DFT results

At the r²SCAN+U shifted to the HSE06 gap level, trigonal CoGeTeO6 (space group P-31c, no. 163) shows an absorption threshold for vertical transitions at α = 1 μm⁻¹ of 4.16 eV, a calculated energy difference ΔE (absorption onset minus band gap) of 0.62 eV, an absorption threshold for vertical transitions at α = 10 μm⁻¹ of 4.97 eV, a direct absorption coefficient at 589 nm of 0.00 per μm and a η_max of an ideal 0.5 μm thick solar cell (direct transitions only) of 0.0 %.